| Formula | Symmetry | System | Method | Result |
|---|---|---|---|---|
| (112̄0)-oriented AuCaBa₂ surface | R3m, no. 160 | 8.9 Å film | r²SCAN | mean NN distance 3.144 angstrom; film thickness measured between the outermost atomic centers 8.367 angstrom; minimum nearest-neighbour distance 2.893 angstrom |
| (100)-oriented Bi₂HgSn₂ surface | P1̄, no. 2 | 4.4 Å film | GGA-PBEsol | mean NN distance 2.923 angstrom; film thickness measured between the outermost atomic centers 3.786 angstrom; minimum nearest-neighbour distance 2.852 angstrom |
| (100)-oriented USiS surface | P4/nmm, no. 129 | 3.7 Å film | GGA-PBEsol | mean NN distance 2.512 angstrom; film thickness measured between the outermost atomic centers 3.588 angstrom; minimum nearest-neighbour distance 2.255 angstrom |
| germanium monosulfide (GeS) | P3m1, no. 156 | sheet, 5 layers | rVV10 | mean NN distance 2.451 angstrom; thickness t measured between outermost atomic centres 19.04 angstrom; mean interlayer distance 4.424 angstrom |